r²SCAN gives RbK2YbV2O8 in P-3m1 an in-plane (ab) electron effective mass of 34 mₑ. r²SCAN predicts that KSr2F6 in Immm has a magnetic polarization J of 0.075 T. r2SCAN+rVV10 gives spinel cadmium indium selenide a pressure coefficient of the band gap dE_g/dP of 83.2 meV/GPa, a computed band gap volume deformation potential of -5.28 eV, a computed direct band gap deformation potential ∂E_g,dir/∂ln V of -5.87 eV and a K of 63.5 GPa. HSE06 gives Na3Fe(PO4)2 in C2/c a computed band-gap energy of 3.84 eV. r2SCAN+U predicts that (VO)2P2O7 in Pbcn has a net magnetic moment μ of 0.00 μB/atom. r²SCAN gives HoCoC2 in Amm2 a volume of 11.7 Å³/atom. HSE06 gives hexagonal sodium antimonide in P63/mmc a computed E_g^dir of 1.04 eV, a computed SOC-corrected band gap of 0.84 eV and a computed lowest direct bandgap including spin-orbit interaction of 0.84 eV. Experimentally, it has a band gap of 1.1 eV (hexagonal, Na3As type, n-type) and a band gap of 1.1 eV (hexagonal, n-type photocathode). r²SCAN predicts that ZrPtZn2 in F-43m (remark: metallic, and in good metals electrons carry most of the heat) has a B/G of 5.54, a longitudinal wave velocity of 4.17 km s⁻¹, a v_t of 1.59 km s⁻¹, a mean acoustic wave velocity of 1.80 km s⁻¹, a Debye temperature (Θ_D) of 212 K and a κ_min of 0.64 W/m-K. r²SCAN predicts that Mg2Rh5ZnSi2 in P4/mbm has an average Bader charge of Mg of 1.64 e, an average Bader charge of Rh of -1.14 e, an average Bader charge of Zn of 0.33 e and an average Bader charge of Si of 1.04 e. r²SCAN gives LaMgPt4Ga2 in R-3m an absolute value of eQV_zz/h at the magnesium nucleus of 0.943 MHz, a position of the highest-frequency peak in the magnesium NQR spectrum of 0.283 MHz, a principal EFG component V_zz at the Ga site of 6.01 ×10²¹ V/m², an asymmetry parameter η of the Ga EFG tensor of 0.00, an absolute value of eQV_zz/h at the gallium nucleus of 24.8 MHz and a position of the highest-frequency peak in the gallium NQR spectrum of 12.4 MHz. r²SCAN predicts that Zr3VRu4 in P4/mmm has a single-crystal elastic constant C11 of 347 GPa, a single-crystal elastic constant C12 of 118 GPa, a single-crystal elastic constant C13 of 128 GPa, a single-crystal elastic constant C33 of 362 GPa, a single-crystal elastic constant C44 of 71.3 GPa and a single-crystal elastic constant C66 of 66.7 GPa. r²SCAN gives Zr3Ni2PdZn3 in P-62m an average interband ε₂ between 800 and 2500 nm of 34. r²SCAN gives CaLaRh4Sn2 in P-6m2 an absolute value of eQV_zz/h at the lanthanum nucleus of 61.2 MHz, a position of the highest-frequency peak in the lanthanum NQR spectrum of 13.1 MHz, a principal EFG component V_zz at the Sn site of 16.1 ×10²¹ V/m² and an asymmetry parameter η of the Sn EFG tensor of 0.00. HSE06 gives Ac3ZnFe2O9 in P-3m1 a computed band-gap energy of 0.00 eV. r²SCAN gives CaS2O7 in P-1 a n(S 3p) per atom summed over filled states of 1.3, a barycentre of the filled part of the S 3p band referenced to the valence band edge E_v of -6.11 eV, a n(O 2p) per atom summed over filled states of 4.9 and a barycentre of the filled part of the O 2p band referenced to the valence band edge E_v of -2.70 eV. r²SCAN gives ScHf3Fe4 in R-3m a real part of the relative permittivity at 633 nm of 6.7 and an absorptive part ε_2 of the complex permittivity for 633 nm light of 28.